BLYP+D3(BJ) gives Zn substituting for In (site 3 of 3) in In3GaAs4 (R3m) (8.33% Zn) a computed occupied-unoccupied gap of 0.000 eV.

PBE gives a P-on-Si substitution (site 2 of 5) in Ge9Si5 (Cm, no. 8) (site fraction 1/15) (remark: doubtful: it includes the strain energy of another functional's geometry) a substitution energy E_sub of 0.52 eV.